First-principles data

* CuIrNi2Al4 [Pmm2, No. 25]: DFT-r2SCAN ρ 7.990 g/cm^3, mean NN distance 2.488 angstrom, lattice constant a 2.920 angstrom, b lattice parameter 4.140 angstrom, cell parameter along the c axis 8.270 angstrom, average Cu-site bond length (14 nearest neighbors) 2.716 angstrom